compound; symmetry; case; functional; remark; result
Mn6RuPd; P-6m2, hexagonal; -; DFT-PBEsol; -; density of states within about 0.2 eV of the Fermi level 1.091 states/eV per atom
TiAl; Cmcm; -; DFT (LDA); -; "density of states within about 0.2 eV of the Fermi level 0.792 states/eV per atom; mean Fermi velocity 3.198 10⁵ m/s"
ErP; Fm-3m; -; WC; "not the ground state; doubtful: the run may have ended in a false, metastable or unconverged electronic or spin state"; "density of states within about 0.2 eV of the Fermi level 8.386 states/eV per atom; mean Fermi velocity 0.353 10⁵ m/s; spin polarisation near the Fermi level -95.92 %"
WC-type MoP; -; at 2.5 GPa; rSCAN; -; "density of states within about 0.2 eV of the Fermi level 0.372 states/eV per atom; mean Fermi velocity 6.395 10⁵ m/s"
Fe2CoNiB4; Pm, monoclinic; (100)-plane biaxial strain: -1.5%, cell clamped out of plane; DFT-PBEsol; -; "density of states within about 0.2 eV of the Fermi level 0.491 states/eV per atom; spin polarisation near the Fermi level -57.88 %; largest spin moment on one atom 0.651 μB; energy relative to the unstrained cell 7.912 meV/atom; mean in-plane stress, positive in tension -11.49 GPa"
PtNi3SiGe3; Pm, monoclinic; -; DFT-PBE; -; density of states within about 0.2 eV of the Fermi level 0.324 states/eV per atom
MgLi5P; P4/mmm, tetragonal; -; DFT-PBEsol; -; density of states within about 0.2 eV of the Fermi level 0.320 states/eV per atom
In3Au3GaSb; R3m, rhombohedral; -; DFT-PBE; -; density of states within about 0.2 eV of the Fermi level 0.425 states/eV per atom